Calculated properties

crystal & symmetry & method & remark & result \\
\hline
TiW & Pmm2 & DFT-LDA & doubtful: the average over energy may be far from the value at the Fermi level itself, and can even change the other way & density of states within about 0.2 eV of the Fermi energy 0.936 states/eV per atom \\
RbCsBr$_2$F$_2$ & No. 107 & HSE06 hybrid DFT & - & calculated energy gap 3.69 eV \\